{"compound": "phosphorus-doped oxide (PSG) with 1 P per 8 Si (Si32P4O74 cell)", "system": "reaction P=O + H2O → P(OH)-OH of one molecule with one P=O bond, at one 1.46 Å bond picked as typical, with the attacked P bonded to 4 O, and the double bond's O to 1 P, in the product", "method": "r2SCAN+rVV10", "remark": "the glass is a bond-switching model", "distance from the attacked P to the double bond's O [Å]": 1.70, "distance from the attacked P to the molecule's O [Å]": 1.60, "distance from the molecule's O to the transferred H [Å]": 3.13, "distance from the double bond's O to the transferred H [Å]": 0.97}